DFT (r2SCAN) predicts that LaInO₃ (No. 167) has an energy above hull of 40 meV/atom, a cohesive energy of 5.73 eV/atom and a density of 7.12 g/cm³.

DFT (r2SCAN) predicts that CaCuScSe3 (Cmcm) has an energy above hull of 8 meV/atom, a cohesive energy of 4.57 eV/atom and a density of 4.95 g/cm³.

r2SCAN+rVV10 predicts that Cs₂CuPS₄ (No. 70) has a mean Bader basin volume (Cs) of 38.0 Å³, a mean Bader basin volume (Cu) of 14.8 Å³, a mean Bader basin volume (P) of 10.2 Å³ and a mean Bader basin volume (S) of 31.7 Å³.

DFT (r2SCAN) predicts that YIrGa₆ (No. 123) has a resistivity times mean free path along worst axis of 17.8 ×10⁻¹⁶ Ω m².

DFT (r2SCAN) gives Ti₂Fe₃Ge₂ (No. 160) an electrons per atom (filled shells, Ti 3d) of 2.9, a band centre from the Fermi level (filled shells, Ti 3d) of -2.01 eV, an electrons per atom (filled shells, Fe 3d) of 7.0, a band centre from the Fermi level (filled shells, Fe 3d) of -1.95 eV, an electrons per atom (filled shells, Ge 4s) of 1.4 and a band centre from the Fermi level (filled shells, Ge 4s) of -9.60 eV.

DFT (r2SCAN) predicts that LaIrSn (P-62m) has a nearest neighbours (Ir–Sn) of 2.81 Å and a nearest neighbours (La–Ir) of 3.10 Å.

r2SCAN+U predicts that CdNi2F6 (P42/mnm) has a largest spin moment within a sphere of 1.75 μB and a best other order less best altermagnet of -3.1 meV per magnetic atom.

DFT (r2SCAN) gives Y4C7 (P21/c) an electron mass (along a) of 0.51 m_e, an electron mass (along b) of 1.5 m_e and an electron mass (normal to the ab plane) of 1.6 m_e.

DFT (r2SCAN) predicts that LaVO4 (I41/a) has an electrons per atom (filled shells, O 2p) of 4.7 and a band centre from the valence band top (filled shells, O 2p) of -1.98 eV.

DFT (r2SCAN) gives Ca₃NiGe₃ (No. 12) a plasma frequency of 2.90 eV, a rms Fermi velocity of 4.44 ×10⁵ m/s, a resistivity times mean free path of 27.6 ×10⁻¹⁶ Ω m², a lowest plasma frequency of 2.08 eV, a highest plasma frequency of 3.92 eV and a resistivity times mean free path along best axis of 15.8 ×10⁻¹⁶ Ω m².

r2SCAN+rVV10 gives Cs₃Ag₂CaCl₉ (No. 164) an interband ε2 (0.5 eV) of 20, an interband ε2 (0.75 eV) of 5.3, an interband ε2 (1 eV) of 11, an interband ε2 (1.25 eV) of 4.9, an interband ε2 (1.5 eV) of 1.5 and an interband ε2 (2 eV) of 2.5.

hybrid DFT (HSE06) predicts that MoSeS₃Cl (No. 2) has a calculated band gap of 2.18 eV.